Computed values

orthorhombic V5Ir (Cmmm), +3% (100) biaxial strain, out-of-plane dimension fixed
functional: PET-OMAD-S (machine-learned potential)
strain energy per atom: 31.64 meV atom⁻¹
average of the two in-plane principal stresses (tension taken as positive): 12.11 GPa

2H-NbSe2
functional: r2SCAN+D3(BJ)
remark: doubtful: a label or description may not fit the structure that was computed
ρ_calc: 6.230 g/cc
c lattice constant: 12.91 angstrom
observed: density 6.28 g/cm³, a = 3.449, c = 12.562 Å (2H)

tetragonal CaTiO3 (I4/mcm), shear strain of +1.5% between the [100] and [001] directions
functional: DFT-HSE06
theoretical Eg (direct): 3.831 eV
strain energy per atom: 0.931 meV atom⁻¹
stress in shear: 1.840 GPa
observed: unstrained CaTiO3 (orthorhombic perovskite, Pnma): smallest direct gap 3.5 eV (Gamma-Gamma, approximate)

Ba3SrNb2O9 (P-3m1), +2.4% uniaxial strain along [11-20]
functional: DFT-PBEsol
remark: doubtful: the result may have an error that comes from the set-up or the analysis
conduction-band effective mass: 0.88 m_0

monoclinic Co2V2Se3S3 (Pm)
functional: PBEsol+SOC
near-Fermi-level density of states (DOS, window half-width ≈ 0.2 eV): 0.596 states/eV per atom

monoclinic Be2Sn2P3Sb (C2), lattice parameters set to Be2Sn2P3As values
functional: DFT-PBEsol
bulk modulus: 88 GPa

Cs2AgBiCl6 double perovskite
functional: DFT-r2SCAN
conduction-band effective mass: 0.38 m_0

InGa5AsBi5 (P3m1)
functional: DFT-PBEsol
heat of formation: 0.01 eV/atom

orthorhombic AgHgSI (Pmma), +2.4% (001) biaxial strain, out-of-plane dimension fixed
functional: DFT-PBEsol
remark: doubtful: it relaxed to a cell whose proportions differ from the given one's by over 8%
conduction-band effective mass: 0.27 m_0

Ti2GaC (R3m)
functional: DFT-r2SCAN
V/N: 13.6 Å^3/atom

monoclinic C8H10N2O3 (Cc), at a pressure of 4 GPa
functional: HSE06+D3(BJ)
theoretical Eg (direct): 3.335 eV

hexagonal ZnZrPd2 (P63/mmc)
functional: DFT-PBEsol
near-Fermi-level density of states (DOS, window half-width ≈ 0.2 eV): 0.536 states/eV per atom
Hill shear modulus: 47.88 GPa
E_VRH: 130.5 GPa
C11: 229.6 GPa
C12: 135.2 GPa
C13: 110.2 GPa